At the ωB97X-D3(BJ) level, gaseous TiCp2Me⁺ (singlet, cation of: bis(cyclopentadienyl)(methyl)titanium) shows a shortest distance from the central titanium atom to a ligand carbon atom of 2.063 Å, a center-to-ligand d_max(Ti–C) of 2.333 Å, a ∠(C–Ti–Cp_cent) of 109 ° and a Cp(centroid)–Ti–Cp(centroid) angle of 140 °.
According to ωB97X-D3(BJ), gaseous CoH(OSi(NH2)3)Cp(CO) has an electric dipole magnitude of 3.24 D.
At the CCSD(T) with measured sublimation enthalpies level, the reaction Rh(EtCp)(CO)2(g) + 16 H2O(g) → Rh(s) + 9 CO2(g) + 41/2 H2(g) shows a ΔH_298K for the reaction of 6.20 eV.
At the harmonic transition-state theory on rev-vdW-DF2 level, the reaction Al(dmap)I* → AlI* + dmap* on Al/Ni-terminated NiAl(110) (dmap: 1-dimethylamino-2-propoxide) (remark: this method missed its lab check on barriers) shows a decadic logarithm of the forward rate coefficient in s⁻¹ at 200 °C of -3.9, a decadic logarithm of the forward rate coefficient in s⁻¹ at 300 °C of -0.9, a decadic logarithm of the forward rate coefficient in s⁻¹ at 400 °C of 1.2 and a log10 of the reverse rate constant in s⁻¹ at 300 °C, per site at unit coverages of 7.4.
According to r²SCAN, an In atom (with a share of the trapped electrons; neighbours O at 2.03, 2.19 and 2.20 Å; nearest metal In at 2.77 Å; 1.98 Å from the defect) at an O vacancy (charge 0; the missing O was bonded to 3 In and 1 Zn; nearest metals In at 1.5 Å, In at 2.0 Å, Zn at 2.8 Å, In at 2.8 Å and In at 3.3 Å) in amorphous InGaZnO4 with a low mass density of 5.24 g cm⁻³ (remark: not checked against measurements; a learned potential made the glass; with the core hole its sign may differ) has an initial-state ΔBE(In 1s) vs. the In mean in the defect-free film of 0.18 eV and an initial-state contribution to the In 1s binding energy shift, referenced to the same atom with no defect present of 0.16 eV.
At the RPBE//rev-vdW-DF2 level, the H-transfer step from adsorbed BHCl2 to the Mo(110) surface, BHCl2* → BCl2* + H* shows an activation energy from the adsorbed reactant of 0.51 eV and an apparent activation barrier, referenced to the gas-phase reactant of -0.92 eV.
According to PBEsol, HfO2, polar orthorhombic phase (Pca21) ((101)-oriented film, -3% biaxial strain) (remark: not checked against measurements) has an a of 5.230 Å, a lattice constant b of 4.867 Å and a c-axis lattice constant of 5.035 Å.
According to r²SCAN, an O atom (bonded to 2 In, 1 Ga and 1 Zn; 3.11 Å from the defect) at an O vacancy (charge 0; the missing O was bonded to 3 In and 1 Ga; nearest metals Ga at 1.6 Å, In at 1.9 Å, In at 2.4 Å, In at 2.4 Å and Ga at 3.5 Å) in amorphous In-Ga-Zn oxide (In:Ga:Zn = 2:1:2) (remark: such values missed their lab check; a learned potential made the glass) has a ¹⁷O C_Q of -3.25 MHz and a quadrupolar asymmetry of 0.83.
At the rev-vdW-DF2//r2SCAN+rVV10 level, the reaction O-H* + MoOCl4 → O-MoCl4(OH)* on OH-passivated 4H-SiC(0001) (one Si–OH bond per topmost Si) (0.98 nm² surface unit cell) (remark: r2SCAN+rVV10 missed its lab check on barriers; a lower path may exist; an electron probably moves on adsorption; on the hexagonally stacked one of this polytype's two terraces) shows a surface reaction barrier starting from the adsorbed state of 1.31 eV.
According to transition-state theory on optB88-vdW//r2SCAN+rVV10, the reaction Hf(OiPr)4 → C12H27HfO4* + H* (by C-H scission; Hf(OiPr)4 = tetraisopropoxohafnium) on bare (0001) face of ruthenium (at a gas pressure of 10 Pa, in a 1.57 nm² simulation cell) (remark: r2SCAN+rVV10 missed its lab check on sticking probabilities; assumes that the H is carried off; with estimated vibrations) has a log10 of the net rate per site in s⁻¹ at 150 °C, ignoring competing reactions of 4.1, a log10 of the net rate per site in s⁻¹ at 250 °C, ignoring competing reactions of 4.1, a log10 of the net rate per site in s⁻¹ at 350 °C, ignoring competing reactions of 4.0 and a log10 of the net rate per site in s⁻¹ at 450 °C, ignoring competing reactions of 4.0.
At the LAK on r2SCAN geometries level, an O atom (bonded to 3 In; 2.56 Å from the defect) at interstitial H (charge +1; as a hydroxyl; nearest metals In at 2.6 Å, Zn at 2.6 Å, In at 2.7 Å, In at 2.8 Å and Ga at 3.2 Å) in amorphous oxide with a metal composition of In:Ga:Zn = 4:1:1 (remark: such values missed their lab check; a learned potential made the glass; the sign means little, as η is near 1) shows a ¹⁷O C_Q of 5.12 MHz.
At the ωB97X-D3(BJ) level, the pre-reactive complex for the silylation reaction Al(CH3)2Cl + SiH2Cl2 → Al(SiHCl2)(CH3)Cl + CH4 in the gas phase (spin multiplicity 1) shows a distance between the H and C atoms that become bonded in the reaction of 3.46 Å and a Mayer bond order of the new H–C bond made by the reaction of 0.00.